Computed values

Task: estimate the ωB97X-D3(BJ) result for the product complex of the gas-phase silylation Al(CH3CH(CH3)O)(CH3)2 + SiH4 → Al(SiH3)(CH3)2 + CH3CH(CH3)OH (singlet state).
Answer: H–O distance (bond formed in the reaction) 0.97 Å and H-O MBO (bond formed on reaction) 0.93

Task: estimate the ωB97X-V result for the gas-phase reaction Ru(chd)(CO)2 + Si(OH)2(OSiH3)2 → RuH(OSi(OH)(OSiH3)2)(chd)(CO)2 (second reactant: a molecular model of a geminal silanol; surface modeled: silica; chd: 1,3-cyclohexadiene) (remark: the new group bends back onto the metal, which a surface may not allow).
Answer: distance in the product between the formerly bonded H and O atoms 2.59 Å, MBO of the broken H–O bond in the product 0.00, length of the newly formed Ru–H bond in the product 1.57 Å, Mayer bond order of the product's new ruthenium–hydrogen bond 0.87, length of the newly formed Ru–O bond in the product 2.06 Å and Mayer bond order of the product's new ruthenium–oxygen bond 0.48

Q: What does ωB97X-D3(BJ) give for the transition state of the gas-phase silylation Ir(acac)(CO)2 + SiH4 → Ir(SiH3)(CO)2 + Hacac (singlet path, step 2 of 2; Hacac: acetylacetone (enol), acac: acetylacetonate)?
A: The H–O distance (bond formed in the reaction) is 1.40 Å and the H-O MBO (bond formed on reaction) is 0.25.

Task: estimate the ωB97X-D3(BJ) result for the reactant-complex minimum on the gas-phase potential energy surface for the addition MoO2Br2 + H2O → MoO(OH)2Br2 (singlet state).
Answer: H–O separation for the bond that undergoes scission in the reaction 0.97 Å, Mayer bond order (MBO) of the H–O bond cleaved during the reaction 0.96, Mo–O distance (bond formed in the reaction) 2.40 Å, Mo-O MBO (bond formed on reaction) 0.24, H–O distance (bond formed in the reaction) 3.53 Å and H-O MBO (bond formed on reaction) 0.00

Q: What does ωB97X-D3(BJ) give for the reactant complex of the gas-phase reaction CH3C(O)OH + Si(OH)(OSiH3)3 → H2O + Si(OSiH3)3(OC(O)(CH3)) (singlet; second reactant: a molecular model of a lone silanol; surface modeled: silica)?
A: The H–O separation for the bond that undergoes scission in the reaction is 0.99 Å, the Mayer bond order (MBO) of the H–O bond cleaved during the reaction is 0.93, the Si–O separation for the bond that undergoes scission in the reaction is 1.66 Å, the Mayer bond order (MBO) of the Si–O bond cleaved during the reaction is 1.18, the H–O distance (bond formed in the reaction) is 1.74 Å and the H-O MBO (bond formed on reaction) is 0.07.

Q: What does ωB97X-D3(BJ) give for the transition state for the gas-phase reaction of Si(OCH3)3(CH2CH2CH3) with B(OH)(OSiH3)2 to give Si(OCH3)2(CH2CH2CH3)(OB(OSiH3)2) and CH3OH (singlet path; second reactant: a molecular model of boron's hydroxyl; surface modeled: silica)?
A: The incipient H–O bond distance is 1.06 Å and the MBO(H···O) for the bond being formed is 0.69.

Task: estimate the ωB97X-D3(BJ) result for the reactant complex of the gas-phase protolysis Pt(acac)2 + N2H4 → Pt(NH2NH)(acac) + Hacac (singlet; Hacac: acetylacetone (enol), acac: acetylacetonate).
Answer: H–O distance (bond formed in the reaction) 2.25 Å and H-O MBO (bond formed on reaction) 0.00

Task: estimate the ωB97X-D3(BJ) result for the reactant complex of the gas-phase reaction Al(CH3CH(CH3)O)(CH3)2 + Si(OOH)(OSiH3)3 → Al(OOSi(OSiH3)3)(CH3)2 + CH3CH(CH3)OH (singlet; second reactant: a molecular model of a hydroperoxide; surface modeled: silica).
Answer: H–O distance (bond formed in the reaction) 1.60 Å and H-O MBO (bond formed on reaction) 0.14